DFT results

r²SCAN predicts that tetragonal VNi5Zn4 (P4/mmm, tetragonal) has an occupation n_3d per V atom of 4.0, a DOS-weighted average of E − EF over occupied V 3d states of -2.00 eV, an occupation n_3d per Ni atom of 9.0, a DOS-weighted average of E − EF over occupied Ni 3d states of -1.91 eV, an occupation n_3d per Zn atom of 10 and a DOS-weighted average of E − EF over occupied Zn 3d states of -7.47 eV.